(001)-oriented orthorhombic YbNi surface [Pnma, No. 62], outermost layer YbNi, subsurface YbNi by DFT-r2SCAN -> isotropic surface stress f (tensile positive) 0.8 N/m
(061)-oriented orthorhombic Co3Al2B2 surface [Cmmm, No. 65], outermost layer B, subsurface Co by DFT-r2SCAN -> isotropic surface stress f (tensile positive) 3.5 N/m
(10-113)-oriented rhombohedral Bi10Te3 surface [R-3m, No. 166], outermost layer Bi10Te3, subsurface Bi10Te3 by r2SCAN+rVV10 -> isotropic surface stress f (tensile positive) -0.1 N/m
(111)-oriented antiperovskite La3InO surface, outermost layer a half-occupied layer of O, subsurface La3In by r2SCAN+rVV10 -> isotropic surface stress f (tensile positive) 0.6 N/m
(101)-oriented tetragonal MgAl2 surface [I4_1/amd, No. 141], outermost layer Al, subsurface Al, Al and Mg by DFT-r2SCAN -> isotropic surface stress f (tensile positive) 1.3 N/m
(110)-oriented tetragonal Cd4BeSe5 surface [I-4, No. 82], outermost layer a half-occupied layer of Se, subsurface Cd by r2SCAN+rVV10 -> isotropic surface stress f (tensile positive) 0.3 N/m
B2 ScIr [Pm-3m], (100) surface, ending in half a plane of Ir over Sc by DFT-r2SCAN -> isotropic surface stress f (tensile positive) 1.6 N/m
Cu2AuPS4 [I-42m], (001) surface, ending in half a plane of Cu over 2 S by DFT-r2SCAN -> isotropic surface stress f (tensile positive) -0.1 N/m
(0001)-oriented rhombohedral Sr3Cr2O8 surface [R-3m, No. 166], outermost layer Sr, subsurface 3 O by DFT-r2SCAN -> isotropic surface stress f (tensile positive) 0.9 N/m
(001)-oriented monoclinic Zr4CuSi4 surface [C2/m, No. 12], outermost layer a half-occupied layer of Cu, subsurface ZrSi by DFT-r2SCAN -> isotropic surface stress f (tensile positive) 0.6 N/m
(10-11)-oriented shandite-type Co3Sn2S2 surface, outermost layer a half-occupied layer of CoSn, subsurface S by DFT-r2SCAN -> isotropic surface stress f (tensile positive) 0.6 N/m
BaSr3Bi2O [I4mm], (110) surface, ending in half a plane of Sr over BaSrBi2O by r2SCAN+rVV10 -> isotropic surface stress f (tensile positive) 0.3 N/m